First-principles data

Compound; Space group; System; Theory; Remark; Result
Ca2AuGa; Amm2; (010) surface, 6.1 Å film; DFT-LDA; -; vacuum work function 3.35 eV
intermetallic Ti₃MoCo₂; -; (101)-oriented film, film thickness ~9 Å, {310}-oriented with respect to the parent cubic axes; hybrid DFT (HSE06); -; density of states within about 0.2 eV of the Fermi energy 0.562 states/eV per atom
ZrTi₂N₄ (zirconium titanium nitride); Cmcm; nitrogen-site carbon (C(N)) (next to 2 Ti and 2 Zr), 1/24 substitution; vdW-DF3-opt1; -; density of states within about 0.4 eV of the Fermi energy 0.161 states/eV per atom
intermetallic TaRh; P4/mmm; -; DFT (PBEsol); without LO-TO splitting; highest phonon wavenumber at q = 0 (without LO–TO splitting) 200 1/cm
Y4Ag4SeS3Te4; Pm; -; MACE-MPA-0 (machine-learned potential); -; average volume per atom 26.6 Å³/atom
In2Ga6Se7S; P3m1; neutral Se vacancy (site 6 of 7), 48-atom cell, from the pure elements; rVV10; -; defect formation enthalpy ΔH_f 2.67 eV
CaO₃Se; P2₁/c; oxygen-site hydrogen (H(O)) (site 2 of 3), 1/24 substitution; DFT (r2SCAN); -; substitutional energy 4.50 eV
intermetallic CrRu₃(0001); P6₃/mmc; 4.2 Å slab; LDA+SOC; -; density of states within about 0.2 eV of the Fermi energy 1.155 states/eV per atom